Simulation summary

Calculations on Ir2CuNiAl4 (C222) with DFT-PBEsol yield an electronic DOS in a window of about ±0.2 eV centered on the Fermi energy of 0.353 states/eV per atom, a Voigt–Reuss–Hill shear modulus of 95.82 GPa, a Hill-averaged Young's modulus of 246.9 GPa, a VRH Poisson's ratio of 0.288, a polycrystalline longitudinal sound velocity of 5.743 km/s and a transverse elastic wave velocity in the polycrystal of 3.133 km/s.

Calculations on tetragonal HfScP2 (I41/amd) with MVS yield an electronic DOS in a window of about ±0.2 eV centered on the Fermi energy of 0.311 states/eV per atom.

Calculations on BaCuPF (P4/nmm) (on the lattice of BaMnPF) with DFT (LDA) yield an electronic DOS in a window of about ±0.2 eV centered on the Fermi energy of 0.389 states/eV per atom.

With DFT-r2SCAN, we obtain for tetragonal AgCuHf (I4mm) (same cell size and shape as HfAuAg) an electronic DOS in a window of about ±0.2 eV centered on the Fermi energy of 0.553 states/eV per atom, an average band velocity magnitude at E_F of 2.435 10⁵ m/s, a direction-averaged Drude plasma frequency of 2.641 eV, an intraband plasma energy for polarisation parallel to the basal plane of 2.760 eV, a Drude plasma energy ħω_p along the c axis of 2.383 eV and a ρ_0λ averaged over transport directions of 23.40 10⁻¹⁶ Ω m².

Calculations on tetragonal Pt2HfSi2 (I4/mmm) with DFT-HSE06 yield an electronic DOS in a window of about ±0.2 eV centered on the Fermi energy of 0.391 states/eV per atom.

Calculations on trigonal In2SiSTe2 (P3m1) with AM05 yield an electronic DOS in a window of about ±0.2 eV centered on the Fermi energy of 0.323 states/eV per atom.

Calculations on tetragonal RhNb3 (P4/mmm) with vdW-DF3-opt1 yield an electronic DOS in a window of about ±0.2 eV centered on the Fermi energy of 0.896 states/eV per atom, an average band velocity magnitude at E_F of 3.823 10⁵ m/s and a total-energy difference E − E_Pm-3n of 41.21 meV atom⁻¹.

Calculations on Ti3InB4 (Pmmm) with r2SCAN+SOC yield an electronic DOS in a window of about ±0.2 eV centered on the Fermi energy of 0.384 states/eV per atom.